Calculated properties

clean (0001) surface of ruthenium, surface Ru atom (bonded to 9 Ru, and to O of the adsorbate; 0.1 Å above the adsorbate-free surface's top heavy atom) beside intact adsorbed SiMe3(OMe), coverage 0.99 per nm²; r2SCAN on r2SCAN+rVV10 geometries; net Bader charge of the ruthenium atom in the ground state 0.09 e; Ru Bader charge (core-hole state, incl. hole charge) -0.18 e